Calculated properties

K₂Ga₄O₇ (P-31m) / r2SCAN shifted to the HSE06 gap / ordinary-ray index of refraction at a wavelength of 589 nm 1.84 / refractive index along the c axis at 589 nm 1.81
NdUH2Br4 (P-6m2) / r2SCAN+rVV10 (remark: 4f levels left out) / calculated E_g (direct) 1.08 eV
MoRhCu (Imm2) / r2SCAN / average imaginary part of the interband relative permittivity (800–2500 nm) 44
AgIn(SO₄)₂ (R-3) / r2SCAN / m_e* 0.50 m0
Ti₅Pd₉P₇ (Amm2) / r2SCAN / partial DOS of Ti 3d states at E_F per eV and Ti atom 1.01 / partial DOS of Pd 4d states at E_F per eV and Pd atom 0.24 / partial DOS of P 3p states at E_F per eV and P atom 0.15
W₃Al₈ (C2/m) / r2SCAN / partial DOS of W 5d states at E_F per eV and W atom 0.12 / partial DOS of Al 3p states at E_F per eV and Al atom 0.027
Y₆BSe₅ (C2/m) / r2SCAN / nearest-neighbour bond length d(Y–B) 2.60 angstrom / nearest-neighbour bond length d(Y–Se) 2.87 angstrom
Li₂SrBe₄O₆ (P4/ncc) / r2SCAN / absolute value of the nuclear quadrupole coupling constant of strontium 6.53 MHz / maximum strontium nuclear quadrupole resonance (NQR) frequency 1.09 MHz / principal component of the electric field gradient at the beryllium site 0.184 ×10²¹ V/m² / η_Q(Be) 0.55 / absolute value of the nuclear quadrupole coupling constant of beryllium 0.235 MHz / maximum beryllium nuclear quadrupole resonance (NQR) frequency 0.123 MHz
RbSr₂NbO₅ (Immm) / r2SCAN / m_e* 1.60 m0
Fe₃Al (R-3m) / r2SCAN + SOC / net spin magnetization 1.82 T [experimental value: Fe3Al (Fm-3m): saturation magnetisation 1.1 T (293 K)]
ZrTi₂Te₄ (C2/m) / r2SCAN+rVV10 (remark: metallic, and in good metals electrons carry most of the heat) / ratio of bulk modulus to shear modulus 1.47 / longitudinal sound velocity 4.06 km s⁻¹ / transverse wave speed c_T 2.42 km s⁻¹ / mean sound velocity v_m 2.68 km s⁻¹ / Debye temperature θ_D 270 K / glass limit of κ_lat 0.57 W m-1 K-1
BaMoOF₄ (Pbcm) / r2SCAN+U / a-axis hole effective mass 5.7 m0 / m_h* (∥ c) 14 m0 / hole mass along the b-axis 39 m0
BaBi₃ (Cmcm) / r2SCAN+rVV10 / L* value 82 / a* 0.00 / CIE b* 12 / colour coordinate C* (CIELAB) 12
Ni₃GeP (Cm) / r2SCAN / mean Bader charge on nickel atoms 0.07 e / mean Bader charge on germanium atoms 0.13 e / mean Bader charge on phosphorus atoms -0.33 e
Mn₂InCr₃Se₈ (R-3m) / r2SCAN / nearest-neighbour bond length d(Mn–Se) 2.51 angstrom / nearest-neighbour bond length d(Cr–Se) 2.56 angstrom / nearest-neighbour bond length d(In–Se) 2.71 angstrom
K2AlF5·H2O (Cmcm) / r2SCAN / absolute value of the nuclear quadrupole coupling constant of aluminum 9.76 MHz / maximum aluminum nuclear quadrupole resonance (NQR) frequency 2.90 MHz / principal component of the electric field gradient at the oxygen site -13.6 ×10²¹ V/m² / η_Q(O) 0.88 / absolute value of the nuclear quadrupole coupling constant of oxygen 8.43 MHz / maximum oxygen nuclear quadrupole resonance (NQR) frequency 2.27 MHz
LaYInSn (Amm2) / r2SCAN / saturation magnetisation μ_0M_s 0.056 T / Fermi-level spin polarization -1 %
RbPtGe₂ (Cmcm) / r2SCAN / density of states at the Fermi energy including spin-orbit interaction 0.39 per eV per atom
Mo₅Cr₄ (I4/mmm) / r2SCAN / largest sphere-integrated spin magnetic moment 2.20 Bohr magnetons / altermagnetic stabilisation energy, min E_other − min E_AM -117 meV per magnetic atom
K₃PmDy₂Se₆ (C2/m) / HSE06 (remark: 4f levels left out) / calculated band gap E_g 2.68 eV
Na₂Zn₂O₃ (P2₁/c) / r2SCAN / formation energy per atom -1.58 eV per atom
Ca₂PdF₆ (P4₂/mnm) / r2SCAN / mean Bader charge on calcium atoms 1.69 e / mean Bader charge on palladium atoms 1.34 e / mean Bader charge on fluorine atoms -0.79 e
ZrTi₂Ge (Cmcm) / r2SCAN / absolute value of the nuclear quadrupole coupling constant of germanium 6.32 MHz / maximum germanium nuclear quadrupole resonance (NQR) frequency 1.04 MHz
CaPd₄Sn₁₂ (Im-3) / r2SCAN / formation energy per atom -0.29 eV per atom